DFT results

Crystal; Symmetry; Theory; Result
HfZrP; Pnma; DFT (r2SCAN); "elastic constant (C11) 254 GPa; elastic constant (C12) 122 GPa; elastic constant (C13) 40.6 GPa; elastic constant (C22) 238 GPa; elastic constant (C23) 127 GPa; elastic constant (C33) 199 GPa"
Ca2BN2Br; R-3m; DFT (r2SCAN); "mean Bader charge (Ca) 1.55 e; mean Bader charge (B) 2.13 e; mean Bader charge (N) -2.21 e; mean Bader charge (Br) -0.82 e"
BaUI6; Cc; hybrid DFT (HSE06); theoretical least direct gap 2.50 eV
DyZn2; Imma; DFT (r2SCAN); energy of formation -0.46 eV per atom